DFT results

DFT-r2SCAN gives Si at the Σ5 (210)[001] symmetric tilt grain boundary in bcc W (substituting for W 1.0 Å from the boundary plane, one solute atom per 0.90 nm²) (remark: this method missed its lab check) a dopant or impurity segregation energy, bulk W substitutional site as zero (negative if trapped) of -0.88 eV.